[r2SCAN] Zr at the coincidence interface of Mo(110) with TiN(001), one solute atom per 0.84 nm², matched at 12:10 surface cells, rotated by 26.2°, TiN strained by -1.9% and -4.1% (remark: not checked against measurements; an idealized interface, with no sites tried inside the TiN; the fracture surfaces are metastable): free-surface segregation energy, solute on the TiN fracture surface, referenced to a substitutional site in bulk molybdenum (negative if bound) = 3.04 eV